Calculated properties

Calculations on gaseous SiH(OSiH3)⁺ (doublet, cation of: hydrido(siloxo)silicon) with ωB97X-D3(BJ) yield a Hirshfeld charge on the central silicon of 0.83 e, a Hirshfeld partial charge on the terminal hydrogen bound to the central silicon of 0.05 e, a Hirshfeld charge on the siloxo ligand of 0.12 e, a Hirshfeld spin population on the central Si atom of 0.71, a Hirshfeld spin population ρ_spin of the single-atom H substituent on the central Si of 0.18 and a Hirshfeld spin population on the siloxo ligand of 0.11.
With ωB97X-D3(BJ), we obtain for gaseous Si(OSiH3)⁺ (singlet, cation of: (siloxo)silicon) a Hirshfeld charge on the central silicon of 0.87 e and a Hirshfeld charge on the siloxo ligand of 0.13 e.
Calculations on gaseous SiH2(NSi2H6)⁻ (singlet, anion of: (disilylamido)dihydridosilicon) with ωB97X-D3(BJ) yield a Hirshfeld charge on the central silicon of -0.17 e, a Hirshfeld atomic charge of each terminal H bound to the Si centre of -0.15 e and a Hirshfeld charge on the disilylamido ligand of -0.54 e.
Calculations on gaseous Si(SiCl3) (name: (trichlorosilyl)silicon) with ωB97X-D3(BJ) yield a Hirshfeld charge on the central silicon of 0.03 e, a Hirshfeld charge on the trichlorosilyl ligand of -0.03 e, a Hirshfeld spin population on the central Si atom of 0.80 and a Hirshfeld spin population on the trichlorosilyl ligand of 0.20.